DFT results

r²SCAN run on 4H-silicon carbide, phosphorus at the silicon position neighboring sulfur at the carbon position (P_{Si}–S_{C}), 4H polytype, charge +1, on the Si site with 4 C at 1.88 to 1.89 Å and the C site with 4 Si at 1.88 to 1.90 Å finished: average partial charge from Bader analysis of 3 carbon atoms 2.1 Å away from the defect center = -2.49 e, average partial charge from Bader analysis of 3 silicon atoms 2.9 Å away from the defect center = 2.73 e, average partial charge from Bader analysis of 4 carbon atoms 3.4 Å away from the defect center = -2.73 e, average partial charge from Bader analysis of 3 silicon atoms 3.5 Å away from the defect center = 2.73 e, average partial charge from Bader analysis of 3 carbon atoms 4.1 Å away from the defect center = -2.74 e
r2SCAN on r2SCAN+rVV10 geometries run on hydroxylated monoclinic HfO2(001), with 7.6 bridging OH per nm², C atom (in C3H8HfN; bonded to 3 H and C) of the adsorbed product of the step O-H* + (O)2Hf(NEtMe)2* → (O)3Hf(NEtMe)* + HNEtMe (earlier: Hf(NEtMe)4 binds at O-H and loses NEtMe as HNEtMe, then the grafted group loses NEtMe as HNEtMe to another O-H), coverage 0.95 per nm² (remark: the product may have lower forms) finished: initial-state Bader charge of C (no core hole) = -0.04 e, Bader atomic charge q(C) in the core-hole final state, hole charge counted = -1.13 e, screening electrons gained by the adsorbate with the core hole (Bader count, which overstates charge transfer) = 0.13
r2SCAN on r2SCAN+rVV10 geometries run on OH-terminated anatase TiO2(001) (4.7 terminal OH nm⁻²), C atom (in C11H19O2Ti; bonded to 3 C and Ti; one of 5 alike) of the adsorbed product of the step O-Ti(C5Me5)(OMe)2* + H2O → O-Ti(C5Me5)(OH)(OMe)* + MeOH (earlier: Ti(C5Me5)(OMe)3 binds at O-H and loses OMe as MeOH), coverage 0.78 per nm² (remark: the real surface's full reconstruction is left out; the product may have lower forms) finished: initial-state Bader charge of C (no core hole) = -0.11 e, Bader atomic charge q(C) in the core-hole final state, hole charge counted = -1.26 e, screening electrons gained by the adsorbate with the core hole (Bader count, which overstates charge transfer) = 0.19, initial-state ΔBE(C 1s) range across like atoms (max − min) = 0.15 eV
r2SCAN on r2SCAN+rVV10 geometries run on clean NiSi(010) slab (Miller indices referred to the Pnma cell with b shortest), C atom (bonded to H and 2 C, and to Ni of the surface) of intact adsorbed RuCp2, coverage 0.89 per nm² (remark: the thin slab distorts; the surface is metastable, as it has a lower form; partly dissociated, with a bond stretched by over 18%) finished: initial-state Bader charge of C (no core hole) = -0.12 e, Bader atomic charge q(C) in the core-hole final state, hole charge counted = -1.27 e, screening electrons gained by the adsorbate with the core hole (Bader count, which overstates charge transfer) = 0.80
r2SCAN on r2SCAN+rVV10 geometries run on hydroxylated monoclinic (-111) ZrO2 with surface densities of 2.3 × 10¹⁴ cm⁻² terminal OH, 2.3 × 10¹⁴ cm⁻² bridging OH and 2.3 × 10¹⁴ cm⁻² H2O, C atom (in C2H5Zn; bonded to 3 H and C) of the adsorbed product of the step O-H* + ZnEt2 → O-ZnEt* + C2H6, coverage 0.75 per nm² (remark: the product may have lower forms) finished: initial-state Bader charge of C (no core hole) = 0.02 e, Bader atomic charge q(C) in the core-hole final state, hole charge counted = -1.07 e, screening electrons gained by the adsorbate with the core hole (Bader count, which overstates charge transfer) = 0.14
r2SCAN on r2SCAN+rVV10 geometries run on a-SiO2 with OH coverage of 4.1 nm⁻², C atom (in C2H6NSb; bonded to 3 H and N; one of 2 alike) of the adsorbed product of the step O-H* + O-Sb(NMe2)2* → (O)2Sb(NMe2)* + HNMe2 (earlier: Sb(NMe2)3 binds at O-H and loses NMe2 as HNMe2), coverage 0.69 per nm² (remark: one small patch, and a learned potential made the glass; the surface is metastable, as it has a lower form; the product may have lower forms; less sure, as electrons probably drifted into a level that the hole pulls down) finished: Bader atomic charge q(C) in the core-hole final state, hole charge counted = -0.74 e, screening electrons gained by the adsorbate with the core hole (Bader count, which overstates charge transfer) = 0.10
r2SCAN on r2SCAN+rVV10 geometries run on O-covered Ir(111) (0.25 ML, fcc sites, 2×2), C atom (in C7H9; bonded to H and 2 C; C-C 1.39 to 1.44 Å) of the adsorbed product of the step Ru(EtCp)2 → Ru(EtCp)* + EtCp*, coverage 0.98 per nm² (remark: the product may have lower forms) finished: initial-state Bader charge of C (no core hole) = -0.18 e, Bader atomic charge q(C) in the core-hole final state, hole charge counted = -1.24 e, screening electrons gained by the adsorbate with the core hole (Bader count, which overstates charge transfer) = 0.93
r2SCAN on r2SCAN+rVV10 geometries run on bare β-Si3N4(0001), C atom (in C5MoO5; bonded to O and Mo, and to N of the surface; C-O 1.27 Å, C-Mo 2.06 Å, C-surface N 1.44 Å) of reacted Mo(CO)6 (split into C5MoO5 (on N and Si) and CO (on N and Si)), coverage 0.67 per nm² (remark: the surface is metastable, as it has a lower form; other products may be lower; less sure, as electrons probably drifted into a level that the hole pulls down) finished: Bader atomic charge q(C) in the core-hole final state, hole charge counted = 0.11 e, screening electrons gained by the adsorbate with the core hole (Bader count, which overstates charge transfer) = 0.81
r2SCAN on r2SCAN+rVV10 geometries run on bare amorphous InGaZnO4 substrate, C atom (in a molecule with no bond to the surface; bonded to 2 F and 2 C; one of 4 alike) of intact adsorbed octafluorocyclobutane, coverage 0.86 per nm² (remark: one small patch, and a learned potential made the glass) finished: initial-state Bader charge of C (no core hole) = 1.32 e, Bader atomic charge q(C) in the core-hole final state, hole charge counted = 0.43 e, screening electrons gained by the adsorbate with the core hole (Bader count, which overstates charge transfer) = 0.07, initial-state ΔBE(C 1s) range across like atoms (max − min) = 0.05 eV